Simulation summary

r²SCAN run on PtZn7 (space group Fm-3m), +1.5% biaxial strain in the (110) plane finished: distance from Pt to its farthest first-shell neighbor = 2.747 Å